First-principles data

Within r2SCAN meta-GGA, Gd4Sb3 (I-43d, no. 220) is found to have a modulus of rigidity (G) of 35 GPa and a Young's modulus (Y) of 89 GPa.

AgTeI (P4122) was studied in r²SCAN+rVV10, where its ρ equals 5.96 g/cc, its ΔE vs. competing phases equals 33 meV atom⁻¹ and its cohesive energy equals 2.53 eV per atom.

Within r2SCAN meta-GGA, Ga2TeSe4 (I4/m, no. 87) is found to have a volume per atom of 26.9 Å^3/atom.

Na2FeO4 (Cmcm, no. 63) was studied in r2SCAN meta-GGA, where its largest atomic magnetic moment equals 1.26 μB, its μ0M equals 0.00 T and its ferromagnetic stabilization energy relative to the lowest competing magnetic order equals -6.8 meV per magnetic atom.

VFeCoSi (F-43m) was studied in r2SCAN meta-GGA, where its ΔHf equals -0.41 eV per atom.

Within r2SCAN meta-GGA, Mg2NCl (R-3m, no. 166) is found to have a ρ of 2.92 g/cc and a cohesive energy of 3.76 eV per atom.

NaTl3Cl4 (I-43m, no. 217) was studied in r²SCAN+rVV10, where its volume per atom equals 26.9 Å^3/atom.

SbSeBr (Pnma, no. 62) was studied in r²SCAN+rVV10, where its volume per atom equals 28.9 Å^3/atom.